Calculated properties

compound & case & functional & remark & principal ⁶⁹Ga hyperfine value (smallest in size) [MHz] & principal ⁶⁹Ga hyperfine value (middle in size) [MHz] & principal ⁶⁹Ga hyperfine value (largest in size) [MHz] \\
\hline
GaN & Fe–Sc complex (Fe$_{Ga}$–Sc$_{Ga}$), charge 0, spin 5/2, about C1 symmetry, nucleus: Ga with 4 N at 1.93 to 1.96 Å, 3.21 Å from the atom with the most spin & HSE06 & the isotropic part lacks core polarization & 5.86 & 6.57 & 9.50 \\